DFT results

HSE06 gives the (100) surface of Sr2InSn (P21/m) (12.5 Å film) (remark: doubtful: it includes the strain energy of another functional's geometry) a surface energy σ of 0.68 J/m2. SOGGA gives the (11-20) facet of CuNiCo4 (P3m1, trigonal) (thickness t = 4.9 Å) (remark: doubtful: it includes the strain energy of another functional's geometry) a surface energy σ of 2.90 J/m2. PBEsol gives the (10-10) facet of stage-1 LiC6 (thickness t = 7.5 Å) a surface energy σ of 4.06 J/m2. HISS predicts that the (010) facet of AuAgS2 (C2/m, monoclinic) (thickness t = 3.6 Å) (remark: doubtful: it includes the strain energy of another functional's geometry) has a surface energy σ of 0.70 J/m2. r2SCAN predicts that the (100) facet of Pt5Rh2 (C2/m, monoclinic) (thickness t = 8.6 Å) has a surface energy σ of 2.30 J/m2. SevenNet-0 (machine-learned potential) predicts that the (0001) surface of Cu3In2 (P-3m1) (5.4 Å film) has a surface energy σ of 0.46 J/m2. PET-OMat-S (machine-learned potential) predicts that the (100) facet of CoLaSb2 (P4/nmm, tetragonal) (thickness t = 8.7 Å) has a surface energy σ of 0.69 J/m2. PBEsol predicts that the (001) facet of Cu5Pt2 (C2/c, monoclinic) (thickness t = 13.6 Å) has a surface energy σ of 2.22 J/m2. r2SCAN predicts that the (0001) facet of Sn2Ti6O (P-3m1, trigonal) (thickness t = 9.4 Å) has a surface energy σ of 1.96 J/m2. PBEsol predicts that the (100) surface of Hf2TaSi2 (P4/mbm) (6.8 Å film) has a surface energy σ of 2.86 J/m2. PBEsol gives the (110) surface of La3CuO6 (P2/m) (6.3 Å film) a surface energy σ of 0.73 J/m2. r2SCAN+rVV10 gives the (100) facet of Co2SrN2 (I4/mcm, tetragonal) (thickness t = 12.0 Å) a surface energy σ of 2.32 J/m2. HSE06 predicts that the (001) facet of Ti2GeO6 (P42/mnm, tetragonal) (thickness t = 13.2 Å) has a surface energy σ of 1.99 J/m2. r2SCAN gives the (100) facet of InZn2La2 (P4/mbm, tetragonal) (thickness t = 10.8 Å) a surface energy σ of 0.97 J/m2. PET-OMat-S (machine-learned potential) gives the (001) facet of Co3NbTi2 (Imma, orthorhombic) (thickness t = 5.9 Å) a surface energy σ of 2.06 J/m2. PBEsol gives the (100) facet of Fe2LuSi2 (I4/mmm, tetragonal) (thickness t = 7.7 Å) a surface energy σ of 2.58 J/m2.